Crystal & Symmetry & System & Method & Remark & Result \\
\hline
Ca$_2$AlF$_8$ & C2/m, no. 12 & +3% [100]/[010] shear strain & r²SCAN+D3(BJ) & - & density of states within about 0.4 eV of the Fermi level 1.046 states/eV per atom; energy relative to the unstrained cell 0.557 meV/atom; shear stress 0.480 GPa \\
La$_2$MgZnN & P4/mmm, no. 123 & - & r²SCAN & - & density 5.578 g/cm³; mean distance to the nearest neighbour 2.553 Å; lattice constant a 5.172 Å; lattice constant c 4.246 Å; mean distance from the Mg site to its 2 nearest neighbours 2.123 Å \\
Sr$_2$CdO$_3$ & Immm, no. 71 & - & DFT-LDA & doubtful: it includes the strain energy of another functional's geometry & formation energy -2.59 eV/atom \\
Pb$_2$AlNbO$_6$ & Fm$\bar{3}$m, no. 225 & - & PBEsol0 & - & calculated band gap 4.61 eV \\
Ti$_2$CSi MAX phase & - & (0001) biaxial strain, ε = +1% & HISS & without LO-TO splitting & highest zone-center phonon frequency 655 cm-1 \\
aluminum antimonide & P6$_3$/mmc, no. 194 & (0001) biaxial strain, ε = +1% & MACE-MPA-0 (machine-learned potential) & - & lowest optical phonon at the zone centre (negative if imaginary) 93.90 cm⁻¹ \\
Au$_2$In$_2$Sb & P$\bar{3}$m1, no. 164 & uniaxial strain ε = -4.5% along [11$\bar{2}$0] & GGA-PBEsol & without LO-TO splitting & highest zone-center phonon frequency 144 cm-1 \\
CaMg$_2$P$_2$ & P$\bar{3}$m1, no. 164 & uniaxial strain ε = -3.6% along [0001] & B3PW91 & - & calculated smallest direct gap 3.505 eV; energy relative to the unstrained cell 8.589 meV/atom; uniaxial stress, positive in tension -3.382 GPa \\
r-boron nitride & R3m, no. 160 & uniaxial strain ε = -1% along [11$\bar{2}$0] & GFN1-xTB (tight binding) & - & energy relative to the unstrained cell 2.264 meV/atom; uniaxial stress, positive in tension -7.865 GPa \\
SrZn$_2$ & P4/nmm, no. 129 & - & GGA-PBEsol & - & density of states within about 0.2 eV of the Fermi level 0.697 states/eV per atom; Drude plasma energy (mean over directions) 4.379 eV; Drude plasma energy (in the basal plane) 5.095 eV; Drude plasma energy (along c) 2.372 eV; resistivity times mean free path, ρλ (mean over directions) 14.35 10⁻¹⁶ Ω m²; resistivity times mean free path, ρλ (in the basal plane) 10.56 10⁻¹⁶ Ω m² \\
Zr$_2$WNi & P4/mmm, no. 123 & - & HSEsol & without LO-TO splitting & highest zone-center phonon frequency 249 cm-1 \\
Al$_2$CS & P$\bar{4}$m2, no. 115 & +2.25% [001]/[110] shear strain & r²SCAN & - & energy relative to the unstrained cell 2.214 meV/atom; shear stress 2.079 GPa \\
Sb2S2Te & R3m & - & TM & doubtful: it includes the strain energy of another functional's geometry & energy relative to the R-3m structure -65.38 meV/atom \\
BaCa5Ga2O2 & I4/mmm & - & r²SCAN+D4 & doubtful: the cell and its end members may not have kept one structure & energy of mixing from Ca3GaO and Ba3GaO in the Pm-3m structure 36.00 meV/atom \\
CaAgBi & F-43m & - & r²SCAN & - & density 7.110 g/cm³; mean distance to the nearest neighbour 3.003 Å; lattice constant a 6.934 Å; mean distance from the Bi site to its 4 nearest neighbours 3.003 Å \\
ZrTiPt$_2$Si$_2$ & P$\bar{4}$m2, no. 115 & (001) biaxial strain, ε$_∥$ = -4.5%, ε$_⊥$ = 0 & r²SCAN & - & lowest optical phonon at the zone centre (negative if imaginary) 115.4 cm⁻¹ \\